{"formula": "Pm-3m LaPd3(100) on F-43m GaP(110)", "xc": "r2SCAN+rVV10", "remark": "this method failed a lab check: work of separation", "work of separation [J/m^2]": 2.48}
{"formula": "VTiO3", "sg": "R-3, rhombohedral", "xc": "r²SCAN", "bulk elastic modulus [GPa]": 205}